[WC] rhombohedral ordered Mg0.5Zn0.5Se in #166, biaxially strained by +2% in the (0001) plane, cell otherwise fixed: computed minimum direct energy gap = 0.541 eV
[GW (G0W0@PBE)] cubic K2Te in #225, +2% uniaxial strain parallel to [001]: computed minimum direct energy gap = 3.618 eV